First-principles data

A hafnium substitutional on aluminum (Hf_Al) in NiAl [Pm-3m] was studied in optB86b-vdW on r2SCAN geometries (remark: not checked against measurements), where its solution energy of Hf relative to bulk Hf and bulk Al equals 0.77 eV.
A palladium substitutional on ruthenium (Pd_Ru) in RuAl [Pm-3m] (element-rich limits at μ_i = μ_i(pure element) or where a vacancy formation energy reaches zero, other compounds neglected) was studied in optB86b-vdW on r2SCAN geometries (remark: not checked against measurements), where its solution energy of Pd under Ru-rich conditions, relative to bulk Pd equals -0.96 eV and its solution energy of Pd under Al-rich conditions, relative to bulk Pd equals -2.22 eV.
Within DD-PBE0 on r2SCAN geometries, an isolated Na atom dissolved interstitially in an amorphous Si-rich SiN:H dielectric (H atomic fraction 13%) (charge +1, Fermi level at the gap centre, ⟨lowest-energy site⟩ averaged over the simulation cells) (remark: not checked against measurements; the glass is a bond-switching model) is found to have a formation energy with μ_Na set to the energy of an isolated Na atom of -1.77 eV.
Within DD-PBE0 on r2SCAN geometries, Bi interstitial in hydrogenated amorphous silicon carbonitride (a-SiCN:H, 39 at.% H) (charge +1, Fermi level at the gap centre, ⟨lowest-energy site⟩ averaged over the simulation cells) (remark: not checked against measurements; the glass is a bond-switching model; the glass settled further in some cells) is found to have a formation energy with μ_Bi set to the energy of an isolated Bi atom of 0.31 eV.